{"formula": "Al5 Ni2", "sg": "C2/c, no. 15", "xc": "PET-OMat-S (machine-learned potential)", "formation energy [eV/atom]": -0.4}
{"formula": "Ni2AuCu", "sg": "I-4m2", "xc": "DFT (LDA)", "remark": "doubtful: it includes the strain energy of another functional's geometry", "formation energy [eV/atom]": 0.1}
{"formula": "Cs2TiF6 (cesium hexafluorotitanate)", "sg": "Fm-3m, no. 225", "xc": "DFT-HSE06", "formation energy [eV/atom]": -3.4}
{"formula": "Ca1 Cl4 Mn1", "sg": "P2/m, no. 10", "case": "sheet, 1-layer slab", "xc": "DFT-r2SCAN", "remark": "doubtful: it includes the strain energy of another functional's geometry", "formation energy [eV/atom]": -2.1}
{"formula": "Ni2InGa2", "sg": "P-3m1", "xc": "DFT-r2SCAN", "formation energy [eV/atom]": -0.3}
{"formula": "Hf1 S6 V1 Zr1", "sg": "Cm, no. 8", "case": "sheet, 1-layer slab", "xc": "r²SCAN+D3(BJ)", "formation energy [eV/atom]": -1.5}
{"formula": "LiAlSe2 (lithium aluminum selenide)", "sg": "I-42d, no. 122", "xc": "DFT-PBEsol", "formation energy [eV/atom]": -1.1}
{"formula": "Sr2MgS3", "sg": "P-3m1", "xc": "DFT-PBEsol", "formation energy [eV/atom]": -1.9}